Simulation summary

- AtIBr2 [Cmc21, no. 36]: SOGGA11-X theoretical band gap Eg 2.92 eV